A neutral missing molybdenum atom (v_Mo) (site 3 of 5) in WMo11 (space group No. 71) (24-atom simulation cell, Mo-rich chemical potentials) was studied in PBEsol, where its formation energy equals 3.25 eV.